Q: What does a mean-field microkinetic model on rev-vdW-DF2 (worse than guessing on published processes) give for thermal ALD of CuAl on Al/Cu-terminated η2-CuAl(001) (axes b < c < a) from [CuI]3, then Al(CH3CH(CH2)CH3)3 (doses: 10 Pa for 2 s then 100 Pa for 10 s, with 5 s purges) (remark: this model missed its lab check; growth may be false or begin too cold, as the functionals may put it too far downhill; growth from the precursor alone may be false; unlimited, CVD-like growth from an endless supply of gas, off the film's composition; the amount may depend on the film's assumed reach; the co-reactant alone keeps depositing its own metal; growth may be false, as a reactant would probably just condense)?
A: The net Al GPC at 100 °C is 140 atoms/nm² and the net Cu GPC at 100 °C is 64 atoms/nm².

Q: What does r2SCAN molecular dynamics give for a struck Ga lattice atom in gallium(III) phosphide (F4̄3m) (PKA coordinated by 4 P, 144-atom supercell, 0 K, recoil direction [-1 -0.72 0.65], 11° from the direction to a bonded neighbor, impact parameter 0.5 Å with the P atom 2.3 Å ahead, single trajectory, PKA energy 17.2 eV)?
A: The PE at 59.14 fs, referenced to the perfect lattice is 11.11 eV, the PE at 85.96 fs, referenced to the perfect lattice is 12.30 eV, the PE at 131.19 fs, referenced to the perfect lattice is 14.81 eV, the PE at 197.68 fs, referenced to the perfect lattice is 13.39 eV, the PE at 290.87 fs, referenced to the perfect lattice is 11.67 eV and the PE at 436.85 fs, referenced to the perfect lattice is 11.00 eV.

Task: estimate the HSE result for the complex formed by magnesium replacing silicon and antisite silicon on the carbon sublattice in 4H-carborundum (P6₃mc) (quasi-cubic (k) C and Si sites, total magnetic moment 1 μ_B for q = +1 and 0 μ_B for q = 0, metastable configuration for q = +1) (remark: one charge is never the lowest (negative U); such barriers missed their lab check, and real ones can be far lower).
Answer: Marcus barrier for hole capture in charge state 0 0.00 eV

Q: What does HSE06 on r2SCAN+rVV10 geometries give for tetragonal (P42/nmc) HfO2 with Ca on 6.25% of the cation sites and Ta on 12.5% of the cation sites (stress-free, one quasi-random Hf26Ta4Ca2O64 cell) (remark: not checked against measurements; the tetragonal cell is distorted, and is tetragonal only on average)?
A: The calculated band gap (counting any defect levels) is 5.53 eV.

Q: What does r2SCAN+rVV10 give for an unsupported w-ZnO(112̄0) film (P6_3mc, 10 cation layers) (surface oxygen replaced by chlorine (2 Cl per O), 1 O exchanged per side per 29 Å²) (remark: not checked against measurements)?
A: The average bond length d_avg in cation layer 1 from the surface (mean of both sides of the slab) is 2.117 angstrom, the average bond length d_avg in cation layer 2 from the surface (mean of both sides of the slab) is 1.989 angstrom, the average bond length d_avg in cation layer 3 from the surface (mean of both sides of the slab) is 1.975 angstrom, the average bond length d_avg in cation layer 4 from the surface (mean of both sides of the slab) is 1.968 angstrom and the average bond length d_avg in cation layer 5 from the surface (mean of both sides of the slab) is 1.970 angstrom.

Task: estimate the PBEsol ΔSCF on r2SCAN+rVV10 geometries result for an O atom (in C6H5CoO; bonded to C, and to 3 Ti of the surface) of the adsorbed product of the step CoCp(CO)2 → Co(C5H5)(CO)* + CO* on clean Ti(0001) (θ = 0.84 nm⁻²) (remark: not checked against measurements; the product may have lower forms).
Answer: ΔE_B(O 1s) + Φ(adsorbate-free surface), relative to gaseous (C5H5)Co(CO)2, O bonded to C -2.25 eV

Q: What does rev-vdW-DF2 give for the reaction cyclo[C(CH₃)N(CH₃)SiN(CH₃)]* → SiN(C(CH₃)(NCH₃))(CH₃)* on Ni(111) (remark: not checked against measurements)?
A: The ΔE of reaction with adsorbates at infinite separation is -0.20 eV.

Q: What does r²SCAN give for an O atom (neighbours Ga at 1.77 Å (which has 4 O), Zn at 1.92 Å (3 O), Zn at 2.01 Å (3 O); 2.58 Å from the defect) at interstitial H (charge -1; as H on metal; nearest metals Zn at 1.7 Å, Zn at 1.8 Å, Zn at 2.8 Å, Zn at 3.0 Å and In at 3.0 Å) in a-In–Ga–Zn–O with cation ratio In:Ga:Zn = 1:1:2 (remark: not checked against measurements; a learned potential made the glass; usually not the lowest form at this charge; without the cell's charged background, about 0.2 eV higher per unit of positive charge; with the core hole its sign may differ)?
A: The initial-state chemical shift of the O 1s binding energy from its mean in the defect-free film is -1.04 eV and the initial-state O 1s core-level shift (CLS) from the same atom's binding energy in the pristine structure is -0.88 eV.